[r2SCAN+U] Rb2NaUI6 (P21/c): net magnetic moment = 0.3 μB/atom
[r2SCAN+rVV10] Th5Bi3 (P63/mcm): net magnetic moment = 0.2 μB/atom
[r2SCAN+U] monoclinic Rb₂TlUCl₈ (P2/m): net magnetic moment = 0.1 μB/atom
[r2SCAN+U] K2AcPuO6 (P21/c): net magnetic moment = 0.0 μB/atom
[r2SCAN+U] triclinic MnV₂TeO₇ (P1̄): net magnetic moment = 0.6 μB/atom
[r2SCAN] orthorhombic CuMgPtO₄ (Imma): net magnetic moment = 0.0 μB/atom
[r2SCAN+U] La2MgVO6 (R-3): net magnetic moment = 0.1 μB/atom
[r2SCAN] trigonal Rb₃Li₂YF₉ (P3̄m1): net magnetic moment = 0.1 μB/atom
[r2SCAN] hexagonal Y₃FeGa₃Sn₂ (P6̄2m): net magnetic moment = 0.0 μB/atom
[r2SCAN+U] Sr3FeSb2O9 (C2/m): net magnetic moment = 0.0 μB/atom
[r2SCAN+U+rVV10] triclinic RbAg₂MoBr₈ (P1̄): net magnetic moment = 0.2 μB/atom
[r2SCAN] CaY2Al (P4/mmm): net magnetic moment = 0.2 μB/atom
[r2SCAN] monoclinic Y₅Rh₂ (C2/c): net magnetic moment = 0.0 μB/atom
[r2SCAN] Na6InF12 (R-3): net magnetic moment = 0.2 μB/atom
[r2SCAN+U] rhombohedral Pu₂SeF₄ (R3̄m): net magnetic moment = 0.0 μB/atom
[r2SCAN+U+rVV10] monoclinic Cs₂MnI₄ (P2₁/m): net magnetic moment = 0.0 μB/atom